According to r²SCAN+rVV10, a bilayer of H-MoSTe (S-Mo-Te from the bottom) in AbA CaC stacking (sites lettered from the bottom, anions in capitals) (remark: not checked against measurements; rough, as the gap is nearly or fully closed) has an absolute Γ-point VBM position (referenced to the vacuum above) of -3.433 eV, a fraction of the VBM state localized on layer 1 from the bottom of 98 %, a fraction of the VBM state localized on layer 2 from the bottom of 2 %, a CBM energy at the K point referenced to the top-surface vacuum level of -3.443 eV, a wavefunction weight on layer 1 from the bottom at the conduction band edge E$_c$ of 0.00 % and a wavefunction weight on layer 2 from the bottom at the conduction band edge E$_c$ of 100 %.
According to rev-vdW-DF2 with spin-orbit coupling, a bilayer of GaSe-type GaInS2 (S-Ga-In-S from the bottom) on GaSe-type GaInS2 (S-In-Ga-S from the bottom) in AbbA CbbC stacking (sites lettered from the bottom, anions in capitals) (remark: not checked against measurements) has a valence band maximum at 0.17 of the way from Γ to M relative to the upper vacuum level of -6.419 eV, a fraction of the VBM state localized on layer 1 from the bottom of 50 %, a fraction of the VBM state localized on layer 2 from the bottom of 50 %, a zone-center conduction-band minimum (CBM) measured from the upper-surface vacuum level of -5.027 eV, a wavefunction weight on layer 1 from the bottom at the conduction band edge E$_c$ of 50 % and a wavefunction weight on layer 2 from the bottom at the conduction band edge E$_c$ of 50 %.